DFT results

compound, space group, case, method, density of states within about 0.4 eV of the Fermi level [states/eV per atom]
Ba4SbS2, Cmcm, -, r2SCAN+D4, 0.550
W3CrCN3, "P3m1, No. 156", -, DFT-HSE06, 0.422
SrCa11, "P4/mmm, No. 123", -, r2SCAN-L, 1.152
ScZr3O, "Pm-3m, No. 221", "substitutional bismuth on the scandium site, 1 in 8", r2SCAN-L, 0.973